Calculated properties

- O adsorbed on clean Ru(0001), coverage 23.8 nm⁻², cell area 0.76 nm²: r2SCAN+rVV10 (remark: a rebuilt layer, which a real surface needn't reach; from a provisional projection; r2SCAN+rVV10's magnetism here may be an artefact) ICOHP prior to modification, averaged over the intact Ru–Ru back bonds of a lifted surface Ru that ends up bound to 5 added O -1.50 eV, average ICOHP of the intact back bonds to Ru after modification, for a lifted surface Ru atom bonded to 5 added O -0.49 eV